Crystal & Space group & Case & Method & Formation enthalpy [eV] \\
\hline
GeSi$_3$O$_8$ & No. 65 & neutral oxygen vacancy defect (site 1 of 3), 24-atom supercell, referenced to the pure elements & PBEsol & 5.3 \\